crystal & symmetry & method & remark & mean atomic volume [Å³ per atom] \\
\hline
orthorhombic Co$_2$Gd$_2$Mn & #71 & GGA-PBEsol & not the ground state & 17.1 \\